Computed values

crystal	system	functional	remark	outward kinetic energy left to the SiCl once it has escaped (estimated after a recoil of 9.554 eV) [eV]	outward kinetic energy left to the SiCl once it has escaped (estimated after a recoil of 9.608 eV) [eV]	outward kinetic energy left to the SiCl once it has escaped (estimated after a recoil of 11.32 eV) [eV]
slab of Si(100)-(2×1) with each dimer atom capped by one H and 5.1 caps per nm² subsequently exchanged for Cl	recoil ejection of SiCl from the surface, kick along the outward normal to the group SiCl as a whole, which has 3 Si-Si bonds to the surface and whose Si lies 1.93 Å below the highest atom, 1.18 nm² cell at 0 K	r²SCAN molecular dynamics	not checked against measurements	0.16	0.19	2.79